First-principles data

r2SCAN meta-GGA predicts that SrCaTi2O6 (Cmmm) (same cell size and shape as SrCaZr2O6) has a mean NN distance of 2.185 angstrom and an average Ti-site bond length (6 nearest neighbors) of 2.047 angstrom.
DFT (PBEsol) gives VSi4C5 (Imm2) (same cell size and shape as NbSi4C5) a mean NN distance of 1.913 angstrom and an average V-site bond length (4 nearest neighbors) of 1.989 angstrom.